gaseous Ru(CO)4(PMe3) by PBE0-D3(BJ) => Ru-C bond length (central atom to ligand) 1.921 Å, Ru-P bond length (central atom to ligand) 2.353 Å, IAO atomic charge at the Ru center 0.43 e, Bader charge of the central Ru atom 0.59 e
gaseous Ru(hfac)2(CO)2, hfac: hexafluoroacetylacetonate by PBE0-D3(BJ) => Ru-C bond length (central atom to ligand) 1.873 Å, closest ruthenium-oxygen contact between central atom and ligand 2.042 Å, longest center-to-ligand Ru-O distance 2.065 Å, IAO atomic charge at the Ru center 0.90 e, Bader charge of the central Ru atom 1.38 e
gaseous Ru(CO)3(tBu-dad), tBu-dad: 1,4-di-tert-butyl-1,4-diazabutadiene by PBE0-D3(BJ) => Ru-C bond length (central atom to ligand) 1.887 Å, Ru-N bond length (central atom to ligand) 2.073 Å, IAO atomic charge at the Ru center 0.67 e, Bader charge of the central Ru atom 0.94 e
the transition state of the gas-phase reaction Ru(dmpd)2 + Si(OH)4 → Ru(OSi(OH)3)(dmpd) + Hdmpd, singlet path; second reactant: a molecular model of a silanol, in a model with no Si-H; surface modeled: silica; Hdmpd: 2,4-dimethyl-1,3-pentadiene, dmpd: 2,4-dimethylpentadienyl by ωB97X-D3(BJ) => length of the breaking Ru–C bond 2.13 Å, Mayer bond index of the breaking Ru···C bond 1.87, length of the breaking H–O bond 1.22 Å, Mayer bond index of the breaking H···O bond 0.39, r(Ru–O) for the bond being formed 2.10 Å, BO_Mayer(Ru–O) of the forming bond 0.35
transition state of the gas-phase ligand exchange Ru(CH3)Cp(CO)2 + BH3 → RuHCp(CO)2 + BH2CH3, singlet path by ωB97X-D3(BJ) => length of the breaking Ru–C bond 2.49 Å, Mayer bond index of the breaking Ru···C bond 0.36, length of the breaking B–H bond 1.22 Å, Mayer bond index of the breaking B···H bond 0.81, r(Ru–H) for the bond being formed 2.43 Å, BO_Mayer(Ru–H) of the forming bond 0.10
gas-phase reaction Ru(C2H5)Cp(CO)2 + Si(OH)(CH3)(OSiH3)2 → Ru(OSi(CH3)(OSiH3)2)Cp(CO)2 + C2H6, second reactant: a molecular model of a silanol beside a methyl; surface modeled: a low-k organosilicate by ωB97X-D3(BJ) => first reactant's reacting Ru–C bond length 2.13 Å, BO_Mayer(Ru–C) of the reacting bond in reactant 1 0.91, first reactant's Hirshfeld charge on ruthenium 0.33 e, length of the reacting H–O bond in the second reactant 0.96 Å, MBO of the reacting H–O bond in reactant 2 0.93
transition state of the gas-phase ligand exchange Ru(C2H5)Cp(CO)2 + Si2H6 → RuHCp(CO)2 + CH3CH2SiH2SiH3, singlet path by ωB97X-D3(BJ) => length of the breaking Ru–C bond 2.31 Å, Mayer bond index of the breaking Ru···C bond 0.41, length of the breaking Si–H bond 2.05 Å, Mayer bond index of the breaking Si···H bond 0.18, r(Ru–H) for the bond being formed 1.56 Å, BO_Mayer(Ru–H) of the forming bond 0.74
the gas-phase protolysis Ru(C2H5)Cp(CO)2 + H2O2 → Ru(OOH)Cp(CO)2 + C2H6 by ωB97X-D3(BJ) => first reactant's reacting Ru–C bond length 2.13 Å, BO_Mayer(Ru–C) of the reacting bond in reactant 1 0.91, first reactant's Hirshfeld charge on ruthenium 0.33 e, length of the reacting H–O bond in the second reactant 0.97 Å, MBO of the reacting H–O bond in reactant 2 0.98
transition state of the gas-phase ligand exchange Ru(C2H5)Cp(CO)2 + Al(CH3)3 → Ru(CH3)Cp(CO)2 + Al(C2H5)(CH3)2, singlet path, step 2 of 2 by ωB97X-D3(BJ) => Ru-C internuclear distance for the bond broken in going from reactants to products 2.51 Å, Mayer bond order (MBO) of the Ru–C bond cleaved during the reaction 0.37, Al-C internuclear distance for the bond broken in going from reactants to products 2.31 Å, Mayer bond order (MBO) of the Al–C bond cleaved during the reaction 0.33, distance between the Ru and C atoms that become bonded in the reaction 2.18 Å, MBO(Ru–C) for the bond formed during the reaction 0.80
the transition state of the gas-phase ligand exchange Ru(dmpd)2 + AlH3 → RuH(dmpd) + AlH2(dmpd), singlet path, step 1 of 2; dmpd: 2,4-dimethylpentadienyl by ωB97X-D3(BJ) => Ru-C internuclear distance for the bond broken in going from reactants to products 2.18 Å, Mayer bond order (MBO) of the Ru–C bond cleaved during the reaction 1.90, Al-H internuclear distance for the bond broken in going from reactants to products 1.61 Å, Mayer bond order (MBO) of the Al–H bond cleaved during the reaction 0.82, distance between the Ru and H atoms that become bonded in the reaction 2.85 Å, MBO(Ru–H) for the bond formed during the reaction 0.11
transition state of the gas-phase reaction Ru(cyclo[CHCHCHCHN])(EtCp) + Si(OH)4 → Ru(cyclo[CHCHCHCHN])(OSi(OH)3) + EtCpH, singlet path; second reactant: a molecular model of a silanol, in a model with no Si-H; surface modeled: silica; EtCpH: 1-ethylcyclopentadiene by ωB97X-D3(BJ) => length of the breaking Ru–C bond 2.17 Å, Mayer bond index of the breaking Ru···C bond 1.38, length of the breaking H–O bond 1.27 Å, Mayer bond index of the breaking H···O bond 0.33, r(Ru–O) for the bond being formed 2.09 Å, BO_Mayer(Ru–O) of the forming bond 0.37
product complex of the gas-phase silylation Ru(dmpd)2 + SiH4 → Ru(SiH3)(dmpd) + Hdmpd, singlet; Hdmpd: 2,4-dimethyl-1,3-pentadiene, dmpd: 2,4-dimethylpentadienyl by ωB97X-D3(BJ) => Ru-C internuclear distance for the bond broken in going from reactants to products 2.15 Å, Mayer bond order (MBO) of the Ru–C bond cleaved during the reaction 2.25, H-Si internuclear distance for the bond broken in going from reactants to products 2.77 Å, Mayer bond order (MBO) of the H–Si bond cleaved during the reaction 0.00, distance between the Ru and Si atoms that become bonded in the reaction 2.36 Å, MBO(Ru–Si) for the bond formed during the reaction 0.84
gas-phase protolysis Ru(dmpd)2 + HCOOH → Ru(HCOO)(dmpd) + Hdmpd, Hdmpd: 2,4-dimethyl-1,3-pentadiene, dmpd: 2,4-dimethylpentadienyl by ωB97X-D3(BJ) => first reactant's reacting Ru–C bond length 2.15 Å, BO_Mayer(Ru–C) of the reacting bond in reactant 1 2.79, first reactant's Hirshfeld charge on ruthenium 0.38 e, length of the reacting H–O bond in the second reactant 0.97 Å, MBO of the reacting H–O bond in reactant 2 0.95
transition state of the gas-phase reaction RuCp2 + SiF(OSiH3)3 → RuCpF + Si(OSiH3)3(cyclo[CHCHCHCHCH]), singlet path, step 2 of 2; second reactant: a molecular model of a fluoride; surface modeled: silica by ωB97X-D3(BJ) => Ru-C internuclear distance for the bond broken in going from reactants to products 2.18 Å, Mayer bond order (MBO) of the Ru–C bond cleaved during the reaction 2.03, Si-F internuclear distance for the bond broken in going from reactants to products 1.83 Å, Mayer bond order (MBO) of the Si–F bond cleaved during the reaction 0.54, distance between the Ru and F atoms that become bonded in the reaction 2.13 Å, MBO(Ru–F) for the bond formed during the reaction 0.24